Within r2SCAN, AuLa [#63] is found to have a density of states within about 0.4 eV of the Fermi level of 0.749 states/eV per atom.
WTaC2 [#123] was studied in r2SCAN, where its density of states within about 0.4 eV of the Fermi level equals 0.384 states/eV per atom and its highest zone-centre vibration of the computed cell equals 629.3 cm⁻¹.
Within PBEsol, a neutral missing aluminum atom (v_Al) (site 2 of 3) in Al6TaTi [#65] (32-atom cell) is found to have a density of states within about 0.4 eV of the Fermi level of 0.442 states/eV per atom.
PbCdRh2Ge2 [#8] was studied in PBE, where its density of states within about 0.4 eV of the Fermi level equals 0.517 states/eV per atom.
Neutral hydrogen at an interstitial site (H_i) in CrSi2 [#139] (27-atom cell) was studied in PBEsol, where its density of states within about 0.4 eV of the Fermi level equals 0.185 states/eV per atom.
Within PBE, BeGeAs2 [#160] is found to have a density of states within about 0.4 eV of the Fermi level of 0.073 states/eV per atom.
Neutral antisite tungsten on the niobium sublattice (W_Nb) (site 3 of 3) in Nb3WS7Se [#156] (36-atom cell) was studied in PBE (remark: doubtful), where its density of states within about 0.4 eV of the Fermi level equals 0.493 states/eV per atom.
Within PBEsol, CrSr3N3 [#176] is found to have a density of states within about 0.4 eV of the Fermi level of 0.329 states/eV per atom.
Within PBEsol, tellurium substituting for antimony (Te_Sb) (site 6 of 7) in Ga2In5Sb7 [#160] (4.76% Te) (remark: doubtful) is found to have a density of states within about 0.4 eV of the Fermi level of 0.097 states/eV per atom.
A neutral missing nitrogen atom (v_N) in rock-salt ZrN (54-atom cell) was studied in LDA, where its density of states within about 0.4 eV of the Fermi level equals 0.340 states/eV per atom.
Neutral oxygen at an interstitial site (O_i) in δ′-Ti2N (30-atom cell) was studied in PBE, where its density of states within about 0.4 eV of the Fermi level equals 0.472 states/eV per atom.
Magnesium substituting for zinc (Mg_Zn) in Zn2SrSb2 [#164] (1 in 12) was studied in PBE (remark: doubtful), where its density of states within about 0.4 eV of the Fermi level equals 0.050 states/eV per atom.
α-WSi2 was studied in PBEsol, where its density of states within about 0.4 eV of the Fermi level equals 0.139 states/eV per atom.
Within GFN1-xTB (tight binding), a neutral missing sulfur atom (v_S) (site 5 of 7) in W3NbS7Se [#156] (36-atom cell) is found to have a density of states within about 0.4 eV of the Fermi level of 0.285 states/eV per atom.
A neutral C vacancy (next to 6 Mo) in NbW2Mo2C5 [P3m1] (40-atom cell) was studied in r2SCAN, where its density of states within about 0.4 eV of the Fermi level equals 0.310 states/eV per atom.
Within WC, a neutral Na vacancy (14-fold site) in NaPt3B [P6/mmm] (30-atom cell) is found to have a density of states within about 0.4 eV of the Fermi level of 0.301 states/eV per atom.
Within WC, Cu2SrO3 [#59] is found to have a density of states within about 0.4 eV of the Fermi level of 0.316 states/eV per atom.
Within LDA, Ti6WTaC8 [#10] is found to have a density of states within about 0.4 eV of the Fermi level of 0.268 states/eV per atom.
Within PBE, a neutral missing niobium atom (v_Nb) in NbTa2N3 [#174] (36-atom cell) is found to have a density of states within about 0.4 eV of the Fermi level of 0.204 states/eV per atom.
A neutral W vacancy (next to 1 Mo, 1 Nb, 3 Ta and 9 W) in TaNbW5Mo [R3m] (32-atom cell) was studied in rVV10, where its density of states within about 0.4 eV of the Fermi level equals 0.561 states/eV per atom.
A neutral missing scandium atom (v_Sc) in rock-salt ScAs (32-atom cell) was studied in PBEsol, where its density of states within about 0.4 eV of the Fermi level equals 0.256 states/eV per atom.
Within rev-vdW-DF2, MoTiS4 [#160] is found to have a density of states within about 0.4 eV of the Fermi level of 0.297 states/eV per atom.
A neutral O interstitial in TaRu3 [Pm-3m] (32-atom cell) was studied in PBEsol, where its density of states within about 0.4 eV of the Fermi level equals 0.955 states/eV per atom.
V2CN [#123] was studied in PBEsol, where its density of states within about 0.4 eV of the Fermi level equals 0.666 states/eV per atom.